| compound | symmetry | theory | result |
|---|---|---|---|
| TiFeAl | Pnma | r2SCAN | electrons per atom (filled shells, Ti 3d) 3.0; band centre from the Fermi level (filled shells, Ti 3d) -1.93 eV; electrons per atom (filled shells, Fe 3d) 6.9; band centre from the Fermi level (filled shells, Fe 3d) -2.37 eV; electrons per atom (filled shells, Al 3p) 2.5; band centre from the Fermi level (filled shells, Al 3p) -3.16 eV |
| Ca$_3$Ta$_2$O$_8$ | I4$_1$/a | r2SCAN | distance to the next valence band 0.00 eV |
| La$_2$Ni$_2$Al | Cmmm | r2SCAN | mean Bader charge (La) 1.23 e; mean Bader charge (Ni) -0.98 e; mean Bader charge (Al) -0.49 e |
| Hf2CoIr | P4/mmm | r2SCAN | log moment slope with log volume 1.16; hydrostatic bulk modulus 183 GPa |
| ScAuGe | P$\bar{6}$m2 | r2SCAN | resistivity times mean free path along worst axis 130 ×10⁻¹⁶ Ω m² |
| Sc$_5$Ru$_3$ | P4/mmm | r2SCAN | electrons per atom (filled shells, Sc 3d) 1.8; band centre from the Fermi level (filled shells, Sc 3d) -1.81 eV; electrons per atom (filled shells, Ru 4d) 7.5; band centre from the Fermi level (filled shells, Ru 4d) -2.10 eV |
| Y$_4$N$_3$ | I4/mmm | r2SCAN | nearest neighbours (Y–N) 2.35 Å |
| Ag$_4$Zn$_2$Sn | I4/mmm | r2SCAN | colour CIELAB (L*) 91; colour CIELAB (a*) -1; colour CIELAB (b*) 0.00; colour CIELAB (C*) 1 |